1. bare Cu(111), reaction [C2H5O]* + Ru(EtCp)2 → EtCp* + [C2H5O]Ru(EtCp) (Ru(EtCp)2 = bis(ethylcyclopentadienyl)ruthenium) at a full inhibitor layer of ethanol (bound by EtOH → C2H5O* + ½ H2; 4.7 per nm²), 1.48 nm² cell, gas at 10 Pa: transition-state theory on rev-vdW-DF2//r²SCAN+rVV10 (remark: not checked against measurements; from a constrained structure, not a true saddle; with estimated vibrations) lg(r_net / s⁻¹) per site, competing pathways excluded, T = 150 °C -22.1, lg(r_net / s⁻¹) per site, competing pathways excluded, T = 250 °C -17.5, lg(r_net / s⁻¹) per site, competing pathways excluded, T = 350 °C -14.6